First-principles data

We ran r2SCAN+U on NaLaCo2O5 in P212121 and found that its maximum local magnetic moment is 2.83 μB and its μ0M is 0.00 T. When cubic Ti3Os4Ge in Im-3m is calculated with r2SCAN, the V/N is 14.3 Å³ per atom. When tetragonal WGeSi in P4/nmm is calculated with r2SCAN, the ρ is 10.50 g/cc, the signed distance to the hull of all other phases (positive above) is 14 meV atom⁻¹, the energy of cohesion is 5.65 eV per atom and the N(EF) is 0.11 per eV per atom. We ran r2SCAN+rVV10 on the (10-10) surface of trigonal CuMg3AlTe5 in P3m1 (remark: may be polar) and found that its surface energy σ is 0.49 J/m2.